Formula  Symmetry  Case  Functional  Remark  ⁷³Ge A-tensor principal component with the smallest absolute value [MHz]  Principal HFCC A(⁷³Ge), intermediate in magnitude [MHz]  Germanium-73 hyperfine interaction along the principal axis of strongest coupling [MHz]
alpha-quartz SiO2  P3_221, No. 154  complex of germanium substituting for silicon and a copper interstitial, charge +2, spin 1/2, about C1 symmetry, nucleus: Ge with 4 O at 1.68 to 1.81 Å, part of the defect, 2.84 Å from the atom with the most spin  HSE  the isotropic part lacks core polarization  1.81  1.87  2.05